First-principles data

Task: estimate the HSE06 hybrid DFT result for a defect pair of a zirconium dopant on an aluminum site and a zirconium dopant on an aluminum site in alpha-aluminium oxide.
Answer: binding energy (EF at the VBM, energy cost of separating the pair) -0.31 eV, binding energy (EF at midgap, energy cost of separating the pair) -0.31 eV, binding energy (EF at the CBM, energy cost of separating the pair) 1.93 eV and binding energy (neutral defects, energy cost of separating the pair) 1.50 eV

Q: What does HSE06 hybrid DFT give for a defect pair of a chlorine dopant on an oxygen site and hydrogen in an interstitial position in monoclinic zirconium oxide [No. 14]?
A: The binding energy (EF at midgap, energy cost of separating the pair) is 0.06 eV, the binding energy (EF at the CBM, energy cost of separating the pair) is 0.26 eV and the binding energy (neutral defects, energy cost of separating the pair) is 2.31 eV.